| Crystal | System | Method | Remark | Initial-state O 1s binding-energy shift caused by the defect (one atom 3.8 Å from the defect's centre, the higher in value of 2 sorts there) [eV] | Initial-state Si 2p binding-energy shift caused by the defect (one atom 3.9 Å from the defect's centre) [eV] | Initial-state Si 2p binding-energy shift caused by the defect (one atom 4.0 Å from the defect's centre) [eV] | Initial-state O 1s binding-energy shift caused by the defect (one atom 4.0 Å from the defect's centre) [eV] | Initial-state Si 2p binding-energy shift caused by the defect (one atom 4.1 Å from the defect's centre) [eV] | Initial-state Si 2p binding-energy shift caused by the defect (one atom 4.2 Å from the defect's centre) [eV] |
|---|---|---|---|---|---|---|---|---|---|
| Si(001)–SiO2 interface model 3 | Si dangling bond (backed by three Si, a model of the Pb1 centre) with added F (charge 0; 0.2 Å into the Si from the interface; nearest its centre are F at 0.8 Å, Si at 0.8 Å and Si at 2.5 Å) in a stack | PBEsol on HSE06 geometries | atoms' shifts narrowly missed their lab check; one small model of the interface | 0.04 | 0.01 | -0.06 | -0.05 | 0.05 | 0.06 |